Simulation summary

pre-reaction complex of the gas-phase ligand exchange NbBr₅ + Al(CH₃)₃ → Nb(CH₃)Br₄ + Al(CH₃)₂Br, singlet by ωB97X-D3(BJ) => aluminum–bromine distance for the bond that the reaction forms 2.75 angstrom, Mayer bond order of the Al–Br bond formed in the reaction 0.25
MgO, Ca_Mg, neutral, 1e20 defects/cm³ by r2SCAN + T-matrix and Boltzmann transport (remark: this method missed its lab check) => lattice thermal conductivity κL at 200 K 74.2 W m-1 K-1, lattice thermal conductivity κL at 400 K 35.0 W m-1 K-1, lattice thermal conductivity κL at 600 K 22.4 W m-1 K-1
ethylcyclopentadienyl (EtCp) adlayer on Rh(111), 1.57 nm² cell by rev-vdW-DF2 (remark: not checked against measurements; a forced packing, past saturation) => mean energy of formation per adsorbate from CH₄(g) and H₂(g) at 3.8 per nm² 5.92 eV
formation of Al(CH₃CH(CH₂)CH₃)2Br* and ScBr₂* from Al(CH₃CH(CH₂)CH₃)2* and ScBr₃* on the Al/Sc termination of Al₃Sc(111) by harmonic transition-state theory on RPBE//rev-vdW-DF2 (remark: no saddle was found on the path) => log10 of the forward rate coefficient in s⁻¹ per surface site at 200 °C, for unit coverages of the reactants 2.6, log10 of the forward rate coefficient in s⁻¹ per surface site at 300 °C, for unit coverages of the reactants 4.6, log10 of the forward rate coefficient in s⁻¹ per surface site at 400 °C, for unit coverages of the reactants 6.0, log10 of the backward rate constant in site⁻¹ s⁻¹ at 300 °C and unit coverages 12.7
normal O site near the interface of an amorphous HfO₂ film on amorphous InGa₃Zn₂O₈, 0.7 Å into the amorphous InGa3Zn2O8 from interface 2, total charge +1, reaction: O-H → H on another O, sought towards the channel's middle by hybrid DFT (HSE06) (remark: one path at one site in one model; an end point may not be fully relaxed; may include a change elsewhere in the stack; the products have a lower arrangement; not checked against measurements) => reverse barrier 0.23 eV, EFS − EIS -0.11 eV
amorphous Si₃N₄ with 4.3 NH₂ and 4.3 NH per 100 Å² of surface, reaction [C5HF6O2]* + HfCl4 → Cl* + [C5HF6O2]HfCl3 at a full inhibitor layer of hexafluoroacetylacetone (enol) (bound by Hhfac + NH2* → C5HO2F6* + NH3; 1.7 per nm²), less one molecule per cell,, 1.16 nm² cell, gas at 10 Pa by transition-state theory on HSE06-D3(BJ)//r2SCAN+rVV10 (remark: not checked against measurements; from a constrained structure, not a true saddle; its edge-sharing tetrahedra may be unusually reactive; one patch of a glass that a learned potential made; other bonds change too; the slab has a lower form; with estimated vibrations) => log10 k_fwd (k_fwd in s⁻¹, adsorbed reactant) at 250 °C -7.8
amorphous multicomponent oxide with In, Ga and Zn cations in a mole ratio of 3:1:2, Zn atom (neighbours O at 1.92, 1.98 and 2.03 Å; H at 1.71 Å; nearest metal In at 2.88 Å; 1.71 Å from the defect) at an O vacancy holding one H (charge +1; as H on metal; the missing O was bonded to 2 In, 1 Ga and 1 Zn; nearest metals Zn at 2.0 Å, In at 2.1 Å, Ga at 2.3 Å, In at 2.5 Å and Zn at 3.2 Å) by r2SCAN ΔSCF (remark: not checked against measurements; a learned potential made the glass; without the cell's charged background, about 0.2 eV higher per unit of positive charge) => Zn 2p XPS binding energy shift vs. the mean over Zn atoms in the defect-free film 0.55 eV
amorphous InGaZnO₄, Ga atom (neighbours O at 1.83, 1.83 and 1.85 Å; nearest metal Zn at 3.03 Å; 1.85 Å from the defect) with the most spin in its sphere at an O vacancy (charge +1; the missing O was bonded to 1 In, 1 Ga and 1 Zn; nearest metals Ga at 1.9 Å, Zn at 2.3 Å, In at 2.5 Å, Zn at 3.2 Å and In at 3.4 Å) by DFT (r2SCAN) (remark: not checked against measurements; a learned potential made the glass; it may ionize in a larger cell; this method's Ga and In couplings were 30 to 70% too small in two measured radicals; the isotropic part lacks core polarization; this form is never the stable one in HSE06) => Fermi contact term of the ⁶⁹Ga nucleus 1852 MHz, gallium-69 principal hyperfine value of least magnitude 1791 MHz, principal ⁶⁹Ga hyperfine coupling constant of intermediate magnitude 1792 MHz, principal value of A(⁶⁹Ga) with the largest magnitude 1972 MHz
SiMe3F adsorbed on bare NiAl(110), coverage 1.08 per nm², intact by rev-vdW-DF2 (remark: the same calculation in r2SCAN+rVV10 missed its lab check) => adsorption energy E_ads (negative = exothermic) -0.42 eV
TaC [Fm3̄m, #225], diffusion of interstitial Ag by PBEsol on r2SCAN geometries (remark: not checked against measurements) => Em (3D) 2.96 eV, formation energy of the highest transition state for Ag migration, referenced to bulk Ag 13.39 eV, ΔE (true interstitial − most stable form, on a host atom's site) 1.04 eV, migration barrier for purely interstitial diffusion, without occupying a host lattice site 1.92 eV
rutile TiO2 with 1 Al for Ti and 1 F for O in 8 formula units, lowest arrangement found, (001) film at -2% biaxial strain, space group Cm, the ideal rutile cell's axes a ≤ b, single domain at 0 K and fixed strain by r2SCAN+rVV10 with PBEsol's Born charges and ε∞ (remark: this method missed its lab check; r2SCAN+rVV10 missed a lab check of how strain shifts anatase's soft mode; undoped rutile TiO2 comes out much too soft) => out-of-plane induced polarization at 1 MV/cm (softer sense) 8.61 μC cm⁻², dielectric energy storage density under 1 MV/cm perpendicular to the film for the softer field sign 4.25 J/cm³
the reaction SiBrCl2* → SiCl2* + Br* on Si-terminated Mo3Si(110) by r2SCAN+rVV10//rev-vdW-DF2 (remark: not checked against measurements) => energy of reaction with all species adsorbed separately 0.01 eV
α-cristobalite SiO₂(101) surface with a single-silanol density of 4.9 nm⁻², reaction O-SiMe2(NMe2)* + O → O-SiMe2(NMeCH2)* + OH (hydrogen abstraction by a radical; following O-H* + SiMe2(NMe2)2 → O-SiMe2(NMe2)* + HNMe2; the grafted Si is bonded to one O of the surface), 1.63 nm² cell by ωB97M-V//r2SCAN+rVV10 (remark: not checked against measurements) => reaction energy after desorption of the gaseous product, relative to the separated reactants -0.36 eV
TiSi₂ [Cmcm, #63], diffusion of interstitial O, at the highest saddle for diffusion in three dimensions, O next to 2 Si and 2 Ti by DFT (r2SCAN) => O Bader charge -1.66 e, O Bader volume 9.8 Å3
cyclo[CH(SiCl₃)CHCHCHCH]* → Cp* + SiCl₃* (* = adsorbed) on Si-terminated tetragonal MoSi₂(112) by rev-vdW-DF2 (remark: this method missed its lab check; the saddle is mainly another motion than the bond's breaking) => activation barrier relative to the adsorbed reactant 1.64 eV, ETS relative to the gas-phase reactant -0.28 eV
gas-phase reaction AlMeCl2(SMe2) → AlMeCl2 + Me2S by a collision-limit estimate on r2SCAN-D4//PBE0-D3(BJ) (remark: not checked against measurements) => common logarithm of an upper bound on the high-pressure-limit rate constant in s⁻¹ at 200 °C 6.4, common logarithm of an upper bound on the high-pressure-limit rate constant in s⁻¹ at 300 °C 8.4, common logarithm of an upper bound on the high-pressure-limit rate constant in s⁻¹ at 400 °C 9.8
Hf₀.₅Zr₀.₅O₂:In (Pca2₁, 12.5% cation-site substitution, 3.12% of O sites vacant for charge balance), stress-free, one quasi-random Hf14Zr14In4O62 cell, single domain, axis 1 the long one and 3 along the polarization as counted from fluorite by r2SCAN+rVV10 => clamped-ion elastic stiffness constant c33 432 GPa
anatase TiO₂:Al,P (1 Al and 1 P at Ti sites, 16-formula-unit cell), lowest arrangement found, stress-free, space group P1, the ideal anatase cell's axes a ≤ b by DFT-LDA (remark: not checked against measurements; one mode may be slightly unstable; includes local shifts around the defects) => mean Ti polar displacement along the a axis 0.013 angstrom, average polar shift of Ti in the b direction 0.007 angstrom, average polar displacement of Ti along c 0.011 angstrom
C interstitial at the coincidence-site-lattice interface between tetragonal MoSi₂(110) and Ti-terminated TiN(111), one solute atom per 0.71 nm², matched at 4:9 surface cells, rotated by 0.1°, TiN strained by 0.9% and 0.6% by RPBE (remark: the same calculation in r2SCAN missed its lab check; an idealized interface, with no sites tried inside the TiN; the conductor would break within itself first) => change in Griffith work of interfacial separation per solute atom (Rice-Wang, negative if embrittling), solute on the TiN fracture surface -0.87 eV
bare TiN(100), full inhibitor layer of HCOOH (bound by HCOOH → CHO2* + ½ H2), 1.78 nm² cell, 5.6 molecules per nm² by rev-vdW-DF2//r2SCAN+rVV10 (remark: r2SCAN+rVV10 missed its lab check on layers' densities and losses; its electronic state is in doubt) => mean reaction energy per molecule -2.19 eV, reaction energy for reinstating the most weakly bound molecule in the layer -2.08 eV
wurtzite Al₀.₆₇Sc₀.₃₃N with 4.17% La on the cation sublattice, stress-free, one quasi-random Al30Sc16La2N48 cell by DFT-LDA => ε⊥^S (static, E ⊥ c) 10.77, static dielectric constant along c at fixed strain 15.16
gas-phase reaction SiMe3(OMe) + H2O → SiMe2(OH)(OMe) + CH4 by ωB97M(2)//PBE0-D3(BJ) => 298 K reaction enthalpy -114.3 kJ mol⁻¹
hydroxylated α-Al₂O₃(0001) slab carrying 15.3 bridging OH groups per square nanometer of surface, C atom (in C13H17HfO; bonded to 3 C) of the adsorbed product of the step O-H* + Hf(MeCp)2Me(OMe) → O-Hf(MeCp)2(OMe)* + CH4, coverage 0.73 per nm² by PBEsol ΔSCF on r2SCAN+rVV10 geometries (remark: not checked against measurements; the product may have lower forms) => core-level C 1s binding-energy shift (relative to C bonded to 3 C and Hf in gaseous Hf(MeCp)2Me(OMe)) -2.69 eV
reaction Ir(MeCp)* → Ir* + (MeCp)* on Ir(111) by r2SCAN+rVV10//rev-vdW-DF2 (remark: this method puts whole depositions too far uphill) => energy of reaction with all species adsorbed separately 0.68 eV